First-principles data

According to r²SCAN, a (11-20)-oriented surface of rhombohedral BaRh2Zn in R-3m (4.4 Å slab) has a mean distance to the nearest neighbour of 2.600 Å, a distance between the film's outermost nuclei of 2.564 Å and a shortest distance between two atoms of 2.410 Å.

At the r²SCAN level, the (001) surface of IrNi2 in I4/mmm (5.1 Å film) shows a mean distance to the nearest neighbour of 2.503 Å, a distance between the film's outermost nuclei of 3.351 Å and a shortest distance between two atoms of 2.503 Å.